fluorinated monoclinic HfO2(-111), with 18.3 F per nm², after adding 6.1 HF per nm², one impact of a neutral 50 eV Ar atom, normally incident, aimed 1.12 Å from H at depth 2.2 Å and 0.58 Å from O at depth 2.9 Å, substrate temperature 0 K, depths relative to the highest substrate atom, negative above it / r2SCAN molecular dynamics (remark: the total energy wasn't well conserved; one trajectory, not a mean) / potential energy change ΔV at 269.9 fs along the trajectory 16.57 eV
Si(100)-(2×1), with one Cl on each dimer atom, one impact of a neutral 25 eV Xe atom, incident along the normal, aimed at a point 0.1 Å from the highest Si atom, on a line that passes 0.75 Å from Cl 1.9 Å above the top and 0.10 Å from Si at the top, slab at 0 K, depths below the host's highest atom, negative above it / r2SCAN molecular dynamics (remark: one trajectory, not a mean) / potential energy change ΔV at 621.2 fs along the trajectory 8.57 eV